Simulation summary

| crystal | space group | case | method | remark | result |
|---|---|---|---|---|---|
| clean Si(111)-2×2 with adatoms | - | gain peak (mostly the symmetric Sn-H stretch of SnH3 bonded to Si) in the infrared difference spectrum (after less before, reacting groups only, field normal to the surface, 20 cm-1 line width) of the step SnH4(g) → SnH3* + H* (at an adatom and the nearest rest atom (bare Si and bare Si)), 1.5 nm² supercell | r²SCAN+rVV10 | not checked against measurements; this method's intensities are noisy on Si and Ge, and weak ones by twofold or more; the product may have lower forms | gain in integrated IR intensity per cell, taken as that of one line of matching height 46 km/mol |
| surface reaction Ta(HF)(NH)F* → Ta(NH)F* + HF* on the N termination of ε-phase TaN(101̄1) | - | - | harmonic transition-state theory on optB88-vdW//rev-vdW-DF2 | the same calculation in rev-vdW-DF2 missed its lab check on barriers; freeing the products takes more than this barrier; a reactant or product has no intact minimum | decadic logarithm of the forward rate coefficient in s⁻¹ at 200 °C 8.6; decadic logarithm of the forward rate coefficient in s⁻¹ at 300 °C 9.5; decadic logarithm of the forward rate coefficient in s⁻¹ at 400 °C 10.1 |
| Mo(CH2CHCH2)Cp(CO)2 adsorbed on Mo(321) | - | - | detailed balance with unit sticking on rev-vdW-DF2 | this method missed its lab check on binding energies; some starts fell apart, so it may be short-lived | log10 of the desorption rate constant in s⁻¹ at 200 °C -42.1; log10 of the desorption rate constant in s⁻¹ at 300 °C -31.1; log10 of the desorption rate constant in s⁻¹ at 400 °C -23.4 |
| freestanding (0001)-oriented film of wurtzite AlN (P63mc, 10 cation layers thick) | - | 2×2 cell, adsorbates: OH⁻ (positive face) and H⁺ (negative face), coverage 3 per 33 Å² on each face | r²SCAN on r²SCAN+rVV10 geometries | not checked against measurements | surface energy σ (mean of both faces, relative to the crystal and free H2O at 0 K) -0.13 J/m2; E_rel (refs. bulk P63mc WZ and free H₂O, 0 K) -13.3 meV per cation; H₂O uptake energy of the bare film, normalised to the number of charge pairs placed on its faces (negative if favourable) -5.693 eV |
| tungstenite (WS₂) | #194 | interstitial Ti | hybrid DFT (HSE06) | a lower state may be missing; a less sure level; this method missed its lab check on levels | E_ZPL (hole capture, initial charge +1) 1.07 eV; lattice reorganization energy λ (h⁺ capture, initial q = +1) 0.04 eV; peak photon energy emitted if hole capture by the +1 charge state is radiative 1.03 eV; emission bandwidth at 300 K for hole capture by a center of charge +1 0.10 eV |
| single Cu adatom on one pseudomorphic layer of Ag grown on Ru(0001) | - | - | RPBE | the same calculation in r2SCAN+rVV10 missed its lab check on metal adatoms; the added element's arrangement is assumed | energy of adsorption from the free atom (negative for stable adsorption) -1.994 eV |
| bixbyite In₂O₃ | #206 | O self-interstitial, charge state +2 | DFT (r2SCAN) | - | Bader charge of one O atom 0.0 Å from the defect center -0.20 e; Bader charge of one O atom 1.4 Å from the defect center -0.67 e; Bader charge of one O atom 1.5 Å from the defect center -0.68 e; Bader charge of one In atom 2.4 Å from the defect center 1.92 e; Bader charge of one O atom 2.5 Å from the defect center -1.26 e; Bader charge of one In atom 2.6 Å from the defect center 1.93 e |
| clean amorphous HfO₂ surface | - | reaction Hf(OCH3)2* + CH3OH(g) → Hf(OCH3)3* + H* (on O) at a top Hf atom (originally bonded to 5 O), surface unit cell of 1.19 nm² | RPBE//r²SCAN+rVV10 | not checked against measurements; a state may be metastable; one patch of a glass that a learned potential made | reaction energy of ligand uptake 0.37 eV |
| nitrogen-on-oxygen substitutional defect in amorphous indium-gallium-zinc oxide (In:Ga:Zn molar ratio of 4:1:1) | - | O site, d(In–O) = 2.11, 2.11, 2.11 Å in the defect-free cell, EF = E_CBM, chemical potentials from ½N₂ and ½O₂ | HISS | a learned potential made the glass; not checked against measurements, and a related check on crystals missed; a single hole may be bound too weakly; one site in one model; may include the glass's own relaxation | energy of formation for charge state 0 4.80 eV |
| reaction IrOCl₃(g) + e⁻ → IrCl₃⁺(g) + O(g) + 2e⁻ | - | - | r²SCAN-D4//ωB97X-D3(BJ) | not checked against measurements; a ground state's spin is unsure | thermodynamic threshold energy at 0 K 13.36 eV |
| amorphous SiO₂ with 4.1 OH groups/nm² | - | F atom (bonded to Si; accepting an H bond from O) of intact adsorbed SiF2, adsorbate coverage of 0.69 per nm² | r²SCAN ΔSCF on r²SCAN+rVV10 geometries | its lab check passed, but had no case like this; one small patch, and a learned potential made the glass; the surface is metastable, as it has a lower form; at best metastable, as a reacted form is lower | F 1s XPS peak position on a binding-energy scale zeroed at the adsorbate-free surface's vacuum level and calibrated with one measured line 691.42 eV |
| fluorinated rutile SnO₂(110) surface (4.7 terminal F/nm², 4.7 bridging F/nm²) | - | - | PBEsol ΔSCF on r²SCAN+rVV10 geometries | its lab check passed, but had no case like this; its calibration, in a metal, may not carry over | binding energy Eb of the 3d5/2 level of interior tin approximately 7 Å deep (with respect to the vacuum level, aligned to one measured peak) 494.28 eV |